ordered AlP0.2As0.6Sb0.2 (#44) by PET-OMAD-S (machine-learned potential) => formation energy -0.37 eV/atom
Ta4CuNiAl4 (#38) by DFT-r2SCAN => formation energy -0.29 eV/atom